Computed values

- Rh₄Ti₅V (P4/mmm, no. 123): r2SCAN avg. Bader charge (Ti) 1.29 e, avg. Bader charge (V) -0.44 e, avg. Bader charge (Rh) -1.50 e
- MgCoH3 (Pm-3m): r2SCAN avg. Bader charge (Mg) 1.70 e, avg. Bader charge (Co) 0.03 e, avg. Bader charge (H) -0.58 e
- Zr2VPd9 (P4/mmm): r2SCAN avg. Bader charge (Zr) 1.81 e, avg. Bader charge (V) 1.25 e, avg. Bader charge (Pd) -0.54 e
- CrMoO4F (P4/nmm): r²SCAN+U avg. Bader charge (Cr) 2.04 e, avg. Bader charge (Mo) 2.82 e, avg. Bader charge (O) -1.03 e, avg. Bader charge (F) -0.75 e
- CaHf₂O₆Sr (Pmc2₁, no. 26): r2SCAN avg. Bader charge (Sr) 1.60 e, avg. Bader charge (Ca) 1.61 e, avg. Bader charge (Hf) 2.69 e, avg. Bader charge (O) -1.43 e
- AuK₃S₂ (R3̄c, no. 167): r²SCAN+rVV10 avg. Bader charge (K) 0.80 e, avg. Bader charge (Au) -0.19 e, avg. Bader charge (S) -1.11 e
- Cu2As2Se5 (C2/m): r²SCAN+rVV10 avg. Bader charge (Cu) 0.51 e, avg. Bader charge (As) 0.53 e, avg. Bader charge (Se) -0.42 e
- La6BiO12 (R-3): r2SCAN avg. Bader charge (La) 2.15 e, avg. Bader charge (Bi) 2.56 e, avg. Bader charge (O) -1.29 e
- AlPd₂Sn₄ (R3̄m, no. 166): r2SCAN avg. Bader charge (Pd) -1.07 e, avg. Bader charge (Al) 1.25 e, avg. Bader charge (Sn) 0.22 e
- C₁₀H₆Br₂Cl₂CuI₂N₂ (C2/c, no. 15): r²SCAN+rVV10 avg. Bader charge (Cu) 1.03 e, avg. Bader charge (C) 0.17 e, avg. Bader charge (N) -1.31 e, avg. Bader charge (H) 0.13 e, avg. Bader charge (I) 0.20 e, avg. Bader charge (Br) -0.01 e
- Ag₂CrO₆P (C2/m, no. 12): r²SCAN+U avg. Bader charge (Ag) 0.75 e, avg. Bader charge (Cr) 2.17 e, avg. Bader charge (P) 3.88 e, avg. Bader charge (O) -1.26 e
- AlCa₂InSe₅ (Cmc2₁, no. 36): r²SCAN+rVV10 avg. Bader charge (Ca) 1.53 e, avg. Bader charge (In) 1.24 e, avg. Bader charge (Al) 2.23 e, avg. Bader charge (Se) -1.31 e
- HfRu₂Zr (P4/mmm, no. 123): r2SCAN avg. Bader charge (Hf) 1.55 e, avg. Bader charge (Zr) 1.58 e, avg. Bader charge (Ru) -1.57 e
- Ba2MgAl2Sb4 (C2/m): r²SCAN+rVV10 avg. Bader charge (Ba) 1.30 e, avg. Bader charge (Mg) 1.59 e, avg. Bader charge (Al) 1.67 e, avg. Bader charge (Sb) -1.88 e
- GaIn₂LaPd₄ (R3̄m, no. 166): r2SCAN avg. Bader charge (La) 1.60 e, avg. Bader charge (Pd) -0.76 e, avg. Bader charge (In) 0.45 e, avg. Bader charge (Ga) 0.53 e
- As₈Au₃O₁₀Sm₁₀ (I4/m, no. 87): r2SCAN avg. Bader charge (Sm) 2.06 e, avg. Bader charge (Au) -0.53 e, avg. Bader charge (As) -0.62 e, avg. Bader charge (O) -1.40 e
- h-BN: r²SCAN+rVV10 avg. Bader charge (B) 2.30 e, avg. Bader charge (N) -2.30 e
- CePtGe2 (Immm): r2SCAN avg. Bader charge (Ce) 1.55 e, avg. Bader charge (Pt) -1.23 e, avg. Bader charge (Ge) -0.16 e
- Ga₂Th (I4₁/amd, no. 141): r2SCAN avg. Bader charge (Th) 1.58 e, avg. Bader charge (Ga) -0.79 e
- GaInMgS₄ (I4̄, no. 82): r2SCAN avg. Bader charge (Mg) 1.67 e, avg. Bader charge (In) 1.34 e, avg. Bader charge (Ga) 1.32 e, avg. Bader charge (S) -1.08 e
- Bi2NpO6 (Pnnm): r²SCAN+U avg. Bader charge (Bi) 1.97 e, avg. Bader charge (Np) 2.83 e, avg. Bader charge (O) -1.13 e
- GaRh₆Ti (P4/mmm, no. 123): r2SCAN avg. Bader charge (Ti) 1.57 e, avg. Bader charge (Rh) -0.38 e, avg. Bader charge (Ga) 0.68 e
- Bi₃Se₃Te (P2₁/m, no. 11): r²SCAN+rVV10 avg. Bader charge (Bi) 0.92 e, avg. Bader charge (Te) -0.55 e, avg. Bader charge (Se) -0.74 e
- AuCTi₃ (Cmcm, no. 63): r2SCAN avg. Bader charge (Ti) 1.39 e, avg. Bader charge (Au) -2.00 e, avg. Bader charge (C) -2.18 e
- BrI₇Mn₃ (P3m1, no. 156): r²SCAN+U+rVV10 avg. Bader charge (Mn) 1.23 e, avg. Bader charge (I) -0.43 e, avg. Bader charge (Br) -0.67 e
- AsFr₂K (P6₃/mmc, no. 194): r²SCAN+rVV10 avg. Bader charge (Fr) 0.58 e, avg. Bader charge (K) 0.71 e, avg. Bader charge (As) -1.88 e
- Ag₂Br₈KRu (P1̄, no. 2): r²SCAN+rVV10 avg. Bader charge (K) 0.84 e, avg. Bader charge (Ag) 0.58 e, avg. Bader charge (Ru) 1.05 e, avg. Bader charge (Br) -0.38 e
- NbS₂ (P6̄m2, no. 187): r²SCAN+rVV10 avg. Bader charge (Nb) 1.74 e, avg. Bader charge (S) -0.87 e
- AgIrS₂ (P2₁/m, no. 11): r2SCAN avg. Bader charge (Ag) 0.30 e, avg. Bader charge (Ir) 0.62 e, avg. Bader charge (S) -0.46 e
- AuBiSb (P213): r²SCAN+rVV10 avg. Bader charge (Au) -0.69 e, avg. Bader charge (Bi) 0.44 e, avg. Bader charge (Sb) 0.26 e
- MnO₆TeTl (P312, no. 149): r2SCAN avg. Bader charge (Tl) 1.35 e, avg. Bader charge (Mn) 1.97 e, avg. Bader charge (Te) 3.37 e, avg. Bader charge (O) -1.12 e
- C12H15ClO3S (C2): r²SCAN+rVV10 avg. Bader charge (C) 0.13 e, avg. Bader charge (H) 0.06 e, avg. Bader charge (O) -1.18 e, avg. Bader charge (S) 1.35 e, avg. Bader charge (Cl) -0.28 e